First-principles data

## Y4Sb3Se (Cmmm)
r²SCAN+rVV10 results
plasma frequency: 3.61 eV
rms electron group velocity at E_F: 7.64 ×10⁵ m/s
electrical resistivity times electron MFP: 28.9 ×10⁻¹⁶ Ω m²
lowest plasma frequency ω_p: 3.59 eV
largest principal value of ω_p: 3.63 eV
product of resistivity and electron mean free path along the most favourable axis: 28.4 ×10⁻¹⁶ Ω m²

## RhPd₂Zn₃Ga₃ (P6̄2m, No. 189)
r²SCAN results
mean atoms-in-molecules (AIM) basin volume for Rh: 17.8 Å3
mean atoms-in-molecules (AIM) basin volume for Pd: 18.0 Å3
mean atoms-in-molecules (AIM) basin volume for Zn: 12.6 Å3
mean atoms-in-molecules (AIM) basin volume for Ga: 13.5 Å3

## TlPbCoCl₅ (C2/c, No. 15)
r²SCAN+U+rVV10 results
effective mass of electrons: 26.00 m₀

## EuMgNiH₄ (P2₁3, No. 198)
r²SCAN results
local magnetic moment on Eu: 6.70 Bohr magnetons
local magnetic moment on Ni: -0.04 Bohr magnetons

## Ca₆GeSi₂ (Immm, No. 71)
HSE results
calculated band gap: 0.00 eV

## GdTe2 (P4/nmm)
r²SCAN+rVV10 results
highest spin moment in any atom-centred sphere: 7.05 Bohr magnetons

## CsHgAsSe₃ (P2₁/c, No. 14)
r²SCAN+rVV10 results
stiffness coefficient c46: -0.2 GPa

## La6Si2Te3S (C2/m)
r²SCAN+rVV10 results
worst-axis ρ_0λ: 38.0 ×10⁻¹⁶ Ω m²

## YPS4 (I41/acd)
r²SCAN results
stiffness coefficient c11: 66.0 GPa
stiffness coefficient c12: 31.9 GPa
stiffness coefficient c13: 27.8 GPa
stiffness coefficient c33: 98.9 GPa
stiffness coefficient c44: 27.0 GPa
stiffness coefficient c66: 25.3 GPa

## La₄RuSi (C2/c, No. 15)
r²SCAN results
bulk modulus: 36 GPa

## Sc₃MnGa₅ (Amm2, No. 38)
r²SCAN results
nearest-neighbour Mn–Ga distance: 2.53 angstrom
Ga–Ga nearest-neighbor distance: 2.59 angstrom
nearest-neighbour Sc–Ga distance: 2.81 angstrom

## Co₂NiPt₆ (Fmmm, No. 69)
r²SCAN results
shear modulus: 101 GPa
Young's modulus of elasticity: 265 GPa
Poisson's ratio: 0.32
mass density: 17.8 g/cm³
incompressibility K: 240 GPa
universal anisotropy index A^U: 0.46